DFT results

Formula; Symmetry; Case; Method; Result; lab value
VCrFe14; Cmmm; -; r²SCAN+SOC; "magnetocrystalline anisotropy K 0.075 MJ/m³; anisotropy energy E_ani 0.0055 meV per magnetic atom; anisotropy field 0.099 T; magnetic hardness parameter 0.16; upper bound on (BH)_max 142 kJ/m³"; -
TiAl(110) on a Rb3AuO(100) substrate; -; -; r²SCAN+rVV10; smallest cross-interface atomic separation 1.77 angstrom; -
ordered Mg0.4Hg0.2Zn0.4Se; I-4m2; -; HSE06+SOC; undoped conductivity σ divided by scattering time τ at 900 K 6.2e-05 ×10¹⁸ per Ω m s; -
CaMnPH; P4/nmm; -; r²SCAN+SOC; "m_L(Mn) with spins along the c direction 0.008 Bohr magnetons; m_orb(Mn) for M ∥ a 0.008 Bohr magnetons"; -
KAuSe2; P4/mbm; -; r²SCAN+rVV10; "main component V_zz of the EFG tensor at Au 22.0 ×10²¹ V/m²; (V_xx − V_yy)/V_zz at the Au site 0.39"; -
SrZnAsO; P-3m1; -; r2SCAN meta-GGA; hole polaron effective mass 0.61 m0; -
HfFe2Al5; I4/mmm; -; r²SCAN+SOC; "m_L(Hf) with spins along the c direction 0.009 Bohr magnetons; m_L(Fe) with spins along the c direction 0.070 Bohr magnetons; m_orb(Hf) for M ∥ a 0.009 Bohr magnetons; m_orb(Fe) for M ∥ a 0.076 Bohr magnetons"; -
Ba4IrGa3; Pmm2; -; r2SCAN meta-GGA; "main component V_zz of the EFG tensor at Ir 17.3 ×10²¹ V/m²; (V_xx − V_yy)/V_zz at the Ir site 0.83; Ir quadrupolar coupling constant C_Q (absolute value) 340 MHz; highest NQR transition frequency for Ir 189 MHz"; -
SnIr2Te6; C2/m; -; r²SCAN+rVV10; "main component V_zz of the EFG tensor at Ir -11.7 ×10²¹ V/m²; (V_xx − V_yy)/V_zz at the Ir site 0.85; Ir quadrupolar coupling constant C_Q (absolute value) 230 MHz; highest NQR transition frequency for Ir 128 MHz"; -
Fe2B (iron hemiboride); Fddd; -; r²SCAN+SOC; "magnetocrystalline anisotropy K 0.0033 MJ/m³; anisotropy energy E_ani 0.0003 meV per magnetic atom"; Fe2B (I4/mcm): magnetic anisotropy constant 0.43 MJ/m³ (magnitude only)
SnS2; R-3m; holes; HSE06+SOC; "Seebeck coefficient α for a doping density of 1e+18/cm³ at 900 K 845 μV K⁻¹; Seebeck coefficient α for a doping density of 1e+19/cm³ at 900 K 646 μV K⁻¹; Seebeck coefficient α for a doping density of 1e+20/cm³ at 900 K 448 μV K⁻¹; Seebeck coefficient α for a doping density of 1e+21/cm³ at 900 K 253 μV K⁻¹"; -
Cr5Rh6Ir; Immm; 193Ir Mössbauer spectrum; r2SCAN meta-GGA; "Ir quadrupole splitting -0.94 mm/s; main component V_zz of the EFG tensor at Ir -5.47 ×10²¹ V/m²; (V_xx − V_yy)/V_zz at the Ir site 0.86"; -